Computed values

crystal  space group  functional  result  experimental value
Sr₂AuSb  Fm-3m, cubic  HSE06  computed minimum direct band gap 0.98 eV  -
Cs₅InTe₄  I-4, tetragonal  HSE06  computed minimum direct band gap 2.29 eV  -
SrMgMn₃Te₅  C222₁, orthorhombic  r2SCAN  computed minimum direct band gap 1.46 eV  -
C3NCl  P21/m  r2SCAN+D4  computed minimum direct band gap 4.12 eV  -
Na₂TiN₂  I-42d, tetragonal  HSEsol  computed minimum direct band gap 3.21 eV; density ρ 3.09 g/cc; ΔE vs. competing phases 50 meV/atom  -
KRhF₆  R-3, rhombohedral  HSE06  computed minimum direct band gap 2.09 eV  -
YRh(BO₃)₂  R-3, rhombohedral  HSE06  computed minimum direct band gap 4.04 eV  -
AgLuTe₂  R3m, rhombohedral  HSE06  computed minimum direct band gap 2.34 eV; density ρ 7.11 g/cc; ΔE vs. competing phases -22 meV/atom  AgLuTe2 (trigonal, CuScS2 type, P3m1): density 8.06 g/cm³ (X-ray)
MgZnS₂  Pna2₁, orthorhombic  HSE06  computed minimum direct band gap 3.96 eV; density ρ 2.99 g/cc; ΔE vs. competing phases 14 meV/atom  -
Nb₂I₅Br₃  P1, triclinic  HSE06  computed minimum direct band gap 1.40 eV  -
Ra3AsAt3  Pmmm  HSE06  computed minimum direct band gap 1.77 eV  -
FeVMoO₇  R3, rhombohedral  r2SCAN+U  computed minimum direct band gap 2.80 eV  -
KAsF6  P-31c  HSE06  computed minimum direct band gap 8.48 eV; density ρ 2.56 g/cc  -
Sr₂BiGaO₆  I4/m, tetragonal  HSE06  computed minimum direct band gap 1.82 eV  -
LiLu₂NbO₆  R3, rhombohedral  HSE06  computed minimum direct band gap 5.80 eV; density ρ 7.17 g/cc  -
KV2H7  Amm2  r2SCAN  computed minimum direct band gap 1.31 eV  -